Calculated properties

| Compound | Case | Functional | Remark | Reaction energy (from the separated reactants to the separated products) [eV] |
|---|---|---|---|---|
| a-HfO2 (6.7 OH/nm²) | reaction O-H* + GaCl3 → O-GaCl2* + HCl, 1.19 nm² supercell | r²SCAN+rVV10 | not checked against measurements; one patch of a glass that a learned potential made | -0.84 |